At the r2SCAN+rVV10//rev-vdW-DF2 level, Al(CH$_{3}$)I$_{2}$(ads) → Al(CH$_{3}$)I(ads) + I(ads) on the Mo(110) surface (remark: the same calculation in rev-vdW-DF2 missed its lab check) shows a transition-state energy referenced to the vapour-phase reactant of -4.34 eV.